Co (space group Fm-3m), (221) surface, unreconstructed, vicinal to (111) by LDA on rescaled PBEsol geometries (remark: not checked against measurements) => work function 5.03 eV [lab value: Co (fcc, Fm-3m): work function 5 eV]